We ran rev-vdW-DF2 on the surface reaction SiF2I2* → SiFI2* + F* on the Ni-terminated δ-Ni2Si(100) surface (axes b < a < c) (remark: this method missed its lab check; the path may rise further; only an estimate, as no saddle converged; further bonds break past the saddle) and found that its forward barrier E_a,fwd, referenced to the adsorbed reactant is 0.22 eV and its transition-state energy relative to the gas-phase reactant is -1.22 eV. When the reaction NHN* → N2* + H* on Ru(10-11) is calculated with rev-vdW-DF2 (remark: this method missed its lab check), the forward barrier E_a,fwd, referenced to the adsorbed reactant is 0.85 eV. We ran CCSD(T)//ωB97X-D3(BJ) on the gas-phase electron–GeOCl collision process yielding the GeCl⁺ fragment ion, a neutral O atom and 2 free electrons (remark: not checked against measurements) and found that its thermochemical threshold at 0 K is 11.44 eV. We ran r²SCAN+rVV10 on an F atom (in ClF, which has no bond to the surface; bonded to Cl) of reacted ClF3 (split into ClF (with no bond to the surface) and 2 × F (on Si)) on H-capped Si(111) with H bonded 1:1 to the top-layer Si atoms (adsorption density 0.87 nm⁻²) (remark: other products may be lower) and found that its F-Cl bond distance is 1.65 Å and its height above the topmost non-hydrogen atom of the adsorbate-free surface is 3.2 Å. When the gas-phase ion-pair formation e⁻ + NHtBu → NtBu⁺ (rearranged) + H⁻ + e⁻ (parent molecule: tert-butylaminyl radical) is calculated with CCSD(T)//ωB97X-D3(BJ) (remark: not checked against measurements), the thermochemical threshold at 0 K is 9.07 eV. When Pb-doped monoclinic Hf0.5Zr0.5O2 (P21/c) with Pb on 6.25% of cation sites and charge-compensating vacancies on 3.12% of O sites (no applied stress, one SQS realization with cell contents Hf15Zr15Pb2O62) is calculated with HSE06 (remark: not checked against measurements), the calculated band gap (counting any defect levels) is 4.02 eV. When a C atom (bonded to O and Co) of intact adsorbed CoCp(CO)2 on surface-hydroxylated m-HfO2(-111) (2.3 OH_t and 2.3 OH_br per nm²) (adsorption density 0.76 nm⁻²) is calculated with HSE06 ΔSCF on r²SCAN+rVV10 geometries (remark: not checked against measurements; a bond of the surface opens; less sure, as electrons probably drifted into a level that the hole pulls down), the core-level C 1s binding-energy shift (relative to C bonded to O and Co in gaseous CoCp(CO)2) is -1.26 eV. When tricarbonyl(trimethylenemethane)ruthenium adsorbed on amorphous Al2O3 with 7.2 OH/nm² (lateral cell area: 1.11 nm²) is calculated with transition-state theory on ωB97M-V//r²SCAN+rVV10 (remark: not checked against measurements; one patch of a glass that a learned potential made; the slab has a lower form), the E_a(molecular desorption, 250 °C) in the Arrhenius rate law is 0.69 eV, the lg(k_des/s⁻¹), molecular desorption, T = 150 °C is 9.1, the lg(k_des/s⁻¹), molecular desorption, T = 250 °C is 10.7, the lg(k_des/s⁻¹), molecular desorption, T = 350 °C is 11.8 and the lg(k_des/s⁻¹), molecular desorption, T = 450 °C is 12.5. We ran optB88-vdW//r²SCAN+rVV10 on the reaction Ru(EtCp)2 → Ru(EtCp)* + EtCp* (Ru(EtCp)2 = bis(ethylcyclopentadienyl)ruthenium) at a full inhibitor layer of acetic acid (bound by AcOH → C2H3O2* + ½ H2; 6.8 per nm²) on clean (0001) facet of Co (lateral cell area: 1.47 nm²) (remark: not checked against measurements; a structure isn't fully relaxed; a surface atom is drawn up, over an unknown barrier; from a constrained structure, not a true saddle) and found that its TS energy relative to separated reactants is 4.33 eV, its surface reaction barrier starting from the adsorbed state is 5.12 eV and its inhibitor-induced shift in transition-state energy (inhibited minus uninhibited surface, each at its best site) is 4.78 eV. We ran B3LYP-D4/C-PCM on the transition state in the aqueous cleavage of the Zr-N bond of ZrF3-NHZr(OH)3 (a cluster model of the oxidised surface of a nitride of Zr) by water (3 further explicit waters, in pure water, hydrolysis; at this point: Zr-N breaks) and found that its interatomic distance r(Zr-N) for the bond to the departing group is 3.638 Å and its magnitude of the imaginary wavenumber is 68 cm⁻¹. When the etch step *WBr3 + *Br → WBr4(g) (the W is an adatom, and takes Br from the terrace) on W(110) with its terrace covered by 0.9 Br per nm² (lateral cell area of 1.13 nm²) is calculated with r²SCAN+rVV10 (remark: not checked against measurements; the initial surface has a lower form; the open-shell product is less sure), the net reaction energy after product desorption is 6.40 eV. We ran PBEsol ΔSCF on r²SCAN geometries on the H_i defect in ZrSiO4 (space group I4_1/amd, No. 141) (charge -1, atom: Si with 1 H at 1.61 Å and 4 O at 1.66 to 1.71 Å, 1.6 Å from the defect) (remark: such values missed their lab check; the frozen core may make Si's shifts 10 to 20% too large) and found that its Si 2p binding energy shift with respect to the pristine bulk is -0.59 eV. We ran B2GP-PLYP-D3(BJ)//ωB97X-D3(BJ) on the electron-induced cleavage of a free InF(OH)2 molecule into neutral InF(OH), the OH⁺ fragment ion and 2 outgoing electrons (remark: not checked against measurements) and found that its thermochemical threshold at 0 K is 16.38 eV. When tricarbonyl(2,3-dimethylbutadiene)ruthenium adsorbed on a full inhibitor layer of trimethoxy(propyl)silane (bound by Si(nPr)(OMe)3 + H* → SiC5H13O2* + CH4O; 2.8 per nm²), less one molecule per cell, on amorphous SiO2 with 4.1 OH/nm² (lateral cell area: 1.45 nm²) is calculated with optB88-vdW//r²SCAN+rVV10 (remark: not checked against measurements; one patch of a glass that a learned potential made; the slab has a lower form), the adsorption energy of the intact molecule, negative when bound is -1.18 eV. When a Si atom (bonded to 1 N at 1.76 Å and 3 C at 1.87 to 1.91 Å; 0.7 Å into the 4H-SiC from the interface at the Si face (0001) of 4H-SiC) in a stack of SiO2 (nitrided) on SiC (4H polytype, polar planes) is calculated with PBEsol ΔSCF on HSE06 geometries (remark: atoms' shifts narrowly missed their lab check; one small model of the interface; the frozen core made Si's shifts 12% too large in test molecules), the Si 2p core-level shift with respect to the mean binding energy in the 4H-SiC interior is 0.33 eV, the initial-state Si 2p binding-energy shift, referenced to the average in the 4H-SiC interior is 0.11 eV and the core-hole screening contribution to the Si 2p shift with respect to the average line in the interior of the 4H-SiC is 0.22 eV. When a freestanding Hf0.5Zr0.5O2 membrane with (112) faces and 8 cation layers, derived from the tetragonal P42/nmc polymorph (indices based on a 3.6 × 3.6 × 5.2 Å unit cell, alternating Hf/Zr layers, 1 extra O (peroxo) per 37 Å² on each side) is calculated with one-shot HSE06 on r²SCAN+rVV10 orbitals and geometries (remark: not checked against measurements; the k-mesh can miss a band edge), the mean ionization potential (IP) of the top and bottom surfaces is 7.68 eV, the E_ea averaged over the two sides is 2.24 eV and the calculated band gap (counting any surface states) is 5.44 eV. When the reaction Mo((CH3)3CN)2(N(CH3)2)2* + O* → Mo(CH3C(CH2)(CH3)N)((CH3)3CN)(N(CH3)2)2* + OH* on Mo(321) is calculated with harmonic transition-state theory on optB88-vdW//rev-vdW-DF2 (remark: the same calculation in rev-vdW-DF2 missed its lab check on barriers), the common logarithm of the rate constant of the forward reaction in s⁻¹ per site, at 200 °C and unit coverages is -8.3, the common logarithm of the rate constant of the forward reaction in s⁻¹ per site, at 300 °C and unit coverages is -4.9, the common logarithm of the rate constant of the forward reaction in s⁻¹ per site, at 400 °C and unit coverages is -2.5 and the 300 °C reverse rate constant per site at unit coverages, log10(k/s⁻¹) is -6.6. We ran ωB97M-V//PBE0-D3(BJ) on the gas-phase reaction Ta(NEtMe)5 + H2S → Ta(NEtMe)4(SH) + HNEtMe (remark: not checked against measurements) and found that its ΔH_rxn at 298 K is -33.5 kJ/mol, its ΔG_r at 298 K and 1 bar is -47 kJ/mol, its ΔG_r at 500 K and 1 bar is -56 kJ/mol and its ΔG_r at 700 K and 1 bar is -64 kJ/mol. When an N atom (in H5N2, which has no bond to the surface; bonded to 3 H and N; donating 2 H bonds to O) of reacted N2H4 (turned into H5N2 (with H from the slab, with no bond to the surface)) on fully oxygen-covered TiN(111), with the O adatoms extending the N sublattice and a third of them carrying H (adsorption density 1.08 nm⁻²) is calculated with r²SCAN on r²SCAN+rVV10 geometries (remark: an idealized termination; other products may be lower; a charge-transfer final state, so the main line may lie higher), the Bader charge on core-ionised N, counting the hole's positive charge is -1.08 e and the Bader electrons gained by the adsorbate upon core-hole creation (overestimates the charge transfer) is 0.67. When OH(ads) on NbSi2(10-12) with Si termination is calculated with rev-vdW-DF2 (remark: this method missed its lab check), the formation energy referenced to gas-phase H2O and H2 is -1.25 eV. When the reaction Al(acac)(CH3)* → Al(CH3)* + acac* on Al/Ir-terminated IrAl(110) (acac: acetylacetonate) is calculated with rev-vdW-DF2 (remark: this method missed its lab check; the saddle has no imaginary mode on a rigid slab; the surface itself rearranges; DFT didn't follow the whole path), the forward barrier E_a,fwd, referenced to the adsorbed reactant is 1.33 eV. We ran r²SCAN on r²SCAN+rVV10 geometries on the reaction Si-C + HF → Si-F + H-C of one molecule with one Si-C bond in silicon oxycarbide (amorphous, 9 at% C, 0 at% H, model formula Si42C10O64) (arithmetic mean across 3 typical bonds) (remark: the same calculation in r2SCAN+rVV10 missed its lab check on reaction energies; the glass is a bond-switching model) and found that its product-state energy with the free molecule plus empty glass as the zero of energy (negative = more stable) is -0.04 eV. We ran r2SCAN on an In atom (bonded to 6 O; 3.91 Å from the defect) at interstitial H (charge -1; as H on metal; nearest metals In at 1.8 Å, In at 1.9 Å, Ga at 2.8 Å, In at 3.4 Å and Ga at 3.5 Å) in amorphous In-Ga-Zn oxide (In:Ga:Zn = 2:1:1) (remark: not checked against measurements; a learned potential made the glass; usually not the lowest form at this charge; without the cell's charged background, about 0.2 eV higher per unit of positive charge; with the core hole its sign may differ) and found that its In 1s BE shift (initial state only) vs. mean In BE of the defect-free film is -0.41 eV and its change in the atom's initial-state In 1s binding energy on introducing the defect is 0.01 eV. We ran DD-PBE0 on self-trapped holes (a peroxide at charge +2) in amorphous Ga-Zn oxide (Ga:Zn = 1:5) (mean over sites at the top of the valence band) (remark: a learned potential made the glass; not checked against measurements, and a related check on crystals missed) and found that its E_c − ε(2+/0) is 2.40 eV and its ε(2+/0) − E_v is 1.21 eV. When an In atom (bonded to 5 O; 3.61 Å from the defect) at interstitial H (charge +1; as a hydroxyl; nearest metals Ga at 2.5 Å, Zn at 2.6 Å, In at 2.7 Å, In at 2.9 Å and In at 3.1 Å) in amorphous mixed oxide of indium, gallium and zinc in the atomic proportions 3:1:1 is calculated with r2SCAN (remark: such values missed their lab check, which had only other elements; a learned potential made the glass), the ¹¹⁵In quadrupole coupling C_Q (eQV_zz/h) is 186 MHz and the EFG asymmetry parameter η is 0.84. When one Kr atom on free-standing monolayer h-BN with a four-atom hole (one N and its three neighbours) whose 6 rim atoms are replaced by O (at the bottom of the physisorption potential well) is calculated with r²SCAN+rVV10, the distance d from the membrane midplane is 2.50 Å, the off-center distance from the middle of the defect, parallel to the surface is 0.02 Å, the Bader charge on Kr is 0.00 e, the nearest-neighbor distance from guest Kr to sheet O is 3.57 Å, the maximum atomic displacement Δr_max within the membrane is 0.03 Å and the total spin magnetic moment is 0.00 Bohr magnetons. When a Zn atom (bonded to 4 O; 3.57 Å from the defect) at an O vacancy holding one H (charge +1; as H on metal; the missing O was bonded to 1 Ga and 2 Zn; nearest metals Zn at 1.8 Å, Zn at 2.6 Å, Ga at 3.5 Å, Zn at 3.6 Å and Zn at 3.6 Å) in amorphous InGaZnO4 is calculated with r2SCAN (remark: not checked against measurements; a learned potential made the glass; includes a lasting rearrangement of the glass; without the cell's charged background, about 0.2 eV higher per unit of positive charge; with the core hole its sign may differ), the Zn 1s BE shift (initial state only) vs. mean Zn BE of the defect-free film is 0.44 eV and the change in the atom's initial-state Zn 1s binding energy on introducing the defect is -0.01 eV. We ran r²SCAN + Boltzmann transport on face-centered cubic Cu(110) with one adsorbed H atom in each surface cell (cell cross-section parallel to the surface: 108 Å²) (remark: this method missed its lab check) and found that its non-specularity 1 − p of electron scattering (0 if specular) is 0.246, its thickness-normalized surface resistivity contribution, Δρ·t per surface, thick film, current-direction average is 3.24 μΩ cm nm, its resistivity size-effect coefficient per surface, Δρ × t, thick-film limit, transport along [1-10] is 2.75 μΩ cm nm, its resistivity size-effect coefficient per surface, Δρ × t, thick-film limit, transport along [001] is 3.73 μΩ cm nm, its diffuse-scattering cross-section of a single defect is 14.8 Å² and its increase in ρt over the clean surface, normalized to 1 defect per nm² is 1.95 μΩ cm nm. We ran DD-PBE0 on HSE06 geometries on the Li_In defect in cubic In2O3 (charge -1, spin 1/2, on the In site with 6 O at a mean 2.19 Å, about C1 symmetry, nucleus: In with 6 O at 2.13 to 2.26 Å, 2.26 Å from the atom with the most spin) (remark: this charge is never the stable one) and found that its ¹¹⁵In nuclear quadrupole coupling constant is 178 MHz and its spin-up minus spin-down electron count in the atom's Voronoi cell is -0.006 electrons. When Cu(C3H4N2)(H2O)2+ + C3H4N2 = Cu(C3H4N2)2+ + 2 H2O (in water) (ligand, in any protonation state: imidazole) is calculated with ωB97M-V/SMD//B3LYP-D4 with no outer waters (remark: this method missed its lab check; the method's mean absolute error on like measurements is 8.1 log units), the log₁₀ K_bind (25 °C) is 7.2 and the ΔG°_rxn(25 °C) is -41.1 kJ/mol. We ran LAK on r²SCAN geometries on a Zn atom (neighbours O at 1.90, 1.90 and 2.07 Å; nearest metal In at 2.89 Å; 2.14 Å from the defect) at an O vacancy (charge +1; the missing O was bonded to 1 In, 1 Ga and 1 Zn; nearest metals In at 1.5 Å, Zn at 2.1 Å, Zn at 2.8 Å, Ga at 3.2 Å and Ga at 3.4 Å) in amorphous mixed oxide of indium, gallium and zinc in the atomic proportions 4:2:3 (remark: not checked against measurements; a learned potential made the glass; the isotropic part lacks core polarization; this form is never the stable one in HSE06) and found that its isotropic ⁶⁷Zn hyperfine coupling constant is 45.2 MHz, its ⁶⁷Zn HFC tensor principal value of least magnitude is 38.6 MHz, its ⁶⁷Zn hyperfine tensor eigenvalue of second-largest magnitude is 42.0 MHz and its largest-magnitude principal value of the ⁶⁷Zn hyperfine tensor is 55.1 MHz. When the niobium selenide Nb5Se4 (space group I4/m, No. 87) (geometry optimized at the r²SCAN level) is calculated with PBEsol + Boltzmann transport with a constant mean free path (remark: not checked against measurements), the orbital contribution to the transverse MR ratio (3-axis avg., B·λ = 100 T·nm) is 3.4 %, the orbital contribution to the transverse MR ratio (3-axis avg., B·λ = 1000 T·nm) is 77 %, the longitudinal orbital magnetoresistance Δρ/ρ at Bℓ = 100 T nm, averaged over three axes is 1.9 % and the longitudinal orbital magnetoresistance Δρ/ρ at Bℓ = 1000 T nm, averaged over three axes is 33 %.